When FeRhPt6 in P4/mmm is calculated with DFT-r2SCAN, the ρλ along the worst axis is 7.78 ×10⁻¹⁶ Ω m² and the degree of spin polarization of the current is 24 %.
We ran DFT-r2SCAN on Hg4Mg2PuCe in R-3m, No. 166 and found that its ρλ along the worst axis is 25.7 ×10⁻¹⁶ Ω m².